DFT results

When an O atom (bonded to 2 Ga and 1 Zn; 2.77 Å from the defect) at an O vacancy (charge 0; the missing O was bonded to 1 Ga and 2 Zn; nearest metals Ga at 1.5 Å, Zn at 1.6 Å, Zn at 2.0 Å, Zn at 3.5 Å and Zn at 3.6 Å) in non-crystalline In–Ga–Zn oxide with [In]:[Ga]:[Zn] = 1:1:2 is calculated with LAK on r2SCAN geometries (remark: such values missed their lab check; a learned potential made the glass), the NQCC C_Q for ¹⁷O is 5.66 MHz. When wurtzite AlN alloyed with Hf at 4.17% of the metal sites and C at 4.17% of the non-metal sites (stress-free, one quasi-random Al46Hf2C2N46 cell, uniform polarization reversal through the layered hexagonal structure) is calculated with DFT-LDA (remark: not checked against measurements), the ΔE_sw (switching barrier) is 172.0 meV per formula unit, the energy difference between the reversed and initial states at fixed dopant positions is 6.8 meV per formula unit and the switched charge density along c divided by two (P_s) is 130.4 μC cm⁻². We ran PBE0-D3(BJ)//ωB97X-D3(BJ) on dissociative electron capture by gaseous GeH₂I₂ to give GeHI₂ + H⁻ (remark: not checked against measurements) and found that its thermodynamic threshold energy at 0 K is 2.49 eV. We ran r2SCAN-D4//ωB97X-D3(BJ) on the gas-phase ion-pair formation e⁻ + Zr(SiMe3)Cl3 → ZrCl3⁻ + SiMe3⁺ + e⁻ (remark: not checked against measurements; a ground state's spin is unsure) and found that its thermodynamic threshold energy at 0 K is 7.27 eV. When bis(ethylcyclopentadienyl)ruthenium adsorbed on a full inhibitor layer of pivalic acid (bound by tBuCOOH → C5H9O2* + ½ H2; 3.9 per nm²), less one molecule per cell, on bare TiN(100) (1.78 nm² cell, gas at 10 Pa) is calculated with transition-state theory on optB88-vdW//r2SCAN+rVV10 (remark: not checked against measurements; its electronic state is in doubt; with estimated vibrations), the log10(θ) at adsorption-desorption equilibrium for the intact molecule, 250 °C, reactions ignored is -7.8. We ran r2SCAN+rVV10//rev-vdW-DF2 on the reaction RuO(CH2CHCHCH2)* → Ru(CH2CHCHCH2)* + O* on Ru(10-11) (remark: the same calculation in rev-vdW-DF2 missed its lab check) and found that its forward activation barrier from the adsorbed reactant is 0.36 eV. We ran RPBE on rescaled r2SCAN geometries on an isolated 0.84 nm thick (0001) slab of VSi₂ (vanadium disilicide) [P6₂22] (4 atomic layers) and found that its highest atom-resolved magnetic moment is 1.17 Bohr magnetons, its lowest signed atom-resolved magnetic moment (positive along the largest moment) is -0.01 Bohr magnetons and its sum of local magnetic moments per 12-atom cell is 2.60 Bohr magnetons. When gaseous SFBr (name: bromofluorosulfur) is calculated with ωB97M-V//ωB97X-D3(BJ), the S 3p character of the vertically ionized orbital is 64 %, the Br 4p character of the vertically ionized orbital is 27 %, the F 2p character of the vertically ionized orbital is 8 % and the RMS radius of the orbital vacated by vertical ionization is 1.6 angstrom. When an O atom (of a hydroxyl; neighbours Zn at 1.92 Å (which has 4 O), Zn at 1.99 Å (5 O); H at 0.964 Å; 0.96 Å from the defect) at interstitial H (charge +1; as a hydroxyl; nearest metals Zn at 2.4 Å, Zn at 2.5 Å, Zn at 2.7 Å, Ga at 3.1 Å and Ga at 3.1 Å) in non-crystalline In–Ga–Zn oxide with [In]:[Ga]:[Zn] = 1:2:1 (1 eV broadening, energy scale calibrated to ZnO's measured peak) is calculated with r2SCAN with a full core hole (remark: such values missed their lab check; a learned potential made the glass), the O K-edge onset energy (σ = 0.25 Mb) is 533.10 eV, the absorption-weighted mean photon energy ⟨E⟩ at the O K edge from 528 to 548 eV is 539.17 eV, the energy of the 1st of 2 peaks in the oxygen K-edge X-ray absorption spectrum is 535.7 eV and the absorption peak position E_peak at the O K edge (peak 2 of 2) is 539.2 eV. When the band of the rock of NH2 bonded to Al (the higher in wavenumber of 2 such; one mode per cell) at the reacting site after the step N-H* + Hf(NMe2)4 → N-Hf(NMe2)3* + HNMe2 on AlN(10-10) passivated with one NH₂ group on every outermost Al and one H atom on every outermost N (0.9 nm² cell) is calculated with rev-vdW-DF2 (remark: not checked against measurements; the product may have lower forms; less sure, as it couples to atoms that were held), the per-cell infrared absorption intensity for light polarized normal to the surface is 2.2 km/mol. We ran HSE06-D3(BJ)//r2SCAN+rVV10 on the reaction O-H* + HfCp(NMe2)3 → O-Hf(C5H5)(NMe2)2* + HNMe2 (HfCp(NMe2)3 = (cyclopentadienyl)tris(dimethylamido)hafnium) at a full inhibitor layer of pyrrole (bound by pyrrole + OH* → C4H4N* + H2O; 3.3 per nm²) on amorphous HfO₂ surface with an OH density of 6.7 nm⁻² (1.19 nm² cell) (remark: not checked against measurements; one patch of a glass that a learned potential made) and found that its energy of the transition state with respect to the separated reactants is 0.57 eV, its barrier height measured from the adsorbed state is 1.69 eV and its ΔE_TS, inhibited minus uninhibited surface, each at its best site is 2.32 eV. When gaseous MoF3 (name: molybdenum trifluoride) is calculated with B2GP-PLYP-D3(BJ)//ωB97X-D3(BJ) (remark: not checked against measurements), the vertical ionization potential is 9.86 eV, the first adiabatic ionization energy is 9.49 eV and the electron affinity at the fixed neutral geometry is 1.03 eV. We ran TASK on r2SCAN geometries on Ge (Fd-3m) with B on 1.56% of the Ge sites (6.8×10²⁰ cm⁻³) (periodic array of neutral dopants, at the undoped r2SCAN lattice, no spin-orbit coupling, conduction band edge taken at L) (remark: not checked against measurements) and found that its shift of the valence band maximum on doping, referenced to the host atomic cores is 0.058 eV, its spectral weight retained by the valence band edge is 99 %, its B-projected weight of the valence-band edge is 1.2 %, its change in CBM energy due to doping, with the host atom cores as reference is 0.020 eV, its spectral weight retained by the conduction band edge is 98 % and its percentage contribution of boron to the conduction band minimum (CBM) is 0.6 %. When the gas-phase dissociative ionization e⁻ + SeH(OEt) → Se(OEt)⁺ + H + 2 e⁻ is calculated with PBE0-D3(BJ)//ωB97X-D3(BJ) (remark: not checked against measurements), the thermodynamic threshold energy at 0 K is 11.36 eV. We ran DD-PBE0 on a single water molecule incorporated molecularly or as two hydroxyl groups in amorphous indium gallium zinc oxide (In:Ga:Zn = 2:3:1) (mean over sites beside voids, Fermi level at the conduction band minimum, against water vapour) (remark: a learned potential made the glass; not checked against measurements, and a related check on crystals missed; without dispersion) and found that its formation energy (charge 0, as two hydroxyls) is -0.83 eV and its formation energy (charge 0, as a whole molecule) is -0.23 eV. When the reaction butanal → butanal* (bound by its C and its O) on amorphous MoO3 with 4.1 OH per nm² (a model of molybdenum's native oxide) (1.46 nm² cell, gas at 10 Pa) is calculated with transition-state theory on ωB97M-V//r2SCAN+rVV10 (remark: r2SCAN+rVV10 missed its lab check on sticking probabilities; a lower path may exist; one patch of a glass that a learned potential made; with estimated vibrations), the base-10 logarithm of the unimolecular rate constant from the adsorbed state in s⁻¹ at 250 °C is 0.2. When Cl impurity at the Σ9 (114)[1-10] symmetric tilt grain boundary in face-centered cubic Ir (one solute atom per 1.25 nm²) is calculated with GGA-PBEsol (remark: only its sign in r2SCAN was checked against measurements; the parted cell's thin grains changed as it relaxed), the change in ideal work of separation per segregant atom, Rice-Wang thermodynamic model, segregant at its most favourable site on either fracture surface (negative if embrittling) is -4.47 eV. We ran LC-ωPBE-D3(BJ)/SMD//B3LYP-D4 on F⁻-induced Si–O bond scission in the SiO₂ model cluster SiF₃-OSi(OH)₂F in water (3 further explicit waters, etchant at 1 mol/L, associative path) (remark: this method missed its lab check; the change with temperature is unreliable) and found that its log10(k_Eyring/s⁻¹) per bond at 80 °C with 1 mol/L etchant is 6.1. When the K_W defect in 2H-tungsten(IV) sulfide [P6₃/mmc] is calculated with DD-RSH-CAM (remark: not converged with the cell's size; a lower state may be missing), the ZPL (h⁺ capture at q = -2) is 0.82 eV, the reorganization energy for hole capture by the q = -2 defect is 0.06 eV, the emission peak energy for radiative hole capture in charge state -2 is 0.76 eV and the spectral width of the emission at T = 300 K (h⁺ capture, initial q = -2) is 0.13 eV. When SiH₂Br* on Si-terminated C54-TiSi₂(111) is calculated with RPBE//rev-vdW-DF2 (remark: the same calculation in rev-vdW-DF2 missed its lab check), the reaction energy to form it from the gases SiH₄, HBr and H₂ is -0.76 eV. We ran CCSD(T)//ωB97X-D3(BJ) on dissociative electron capture by gaseous AlHF₂ to give AlHF + F⁻ (remark: not checked against measurements) and found that its thermodynamic threshold energy at 0 K is 3.48 eV. We ran RPA@PBEsol//r2SCAN+rVV10 on MeOH adsorbed on hydroxylated anatase TiO2(001), with 4.7 terminal OH per nm² (coverage 0.78 per nm², intact) (remark: not checked against measurements; the real surface's reconstruction is left out) and found that its adsorption energy E_ads (negative = exothermic) is -0.68 eV. When the gas-phase reaction Cu(iPr-amd) + H2O → Cu(OH) + HiPr-amd (iPr-amd: N,N'-diisopropylacetamidinato) is calculated with ωB97M(2)//PBE0-D3(BJ) (remark: not checked against measurements), the enthalpy of reaction at 298 K is 54.6 kJ mol⁻¹. We ran r²SCAN on substitutional C (C_Ni) in the off-centre configuration in NiAl (nickel monoaluminide) [Pm-3m] and found that its Ω_rel (supercell size: 216 sites) is 2.7 Å3, its nearest defect atom–Ni distance is 1.93 angstrom, its displacement of the C defect atom from its site center is 1.16 angstrom and its Bader net charge of the carbon atom forming the defect is -2.52 e.